{"compound": "ordered Hf₀.₅Zr₀.₅Br₄", "space_group": "P2", "method": "r2SCAN+D3(BJ)", "calculated bandgap energy [eV]": 3.2}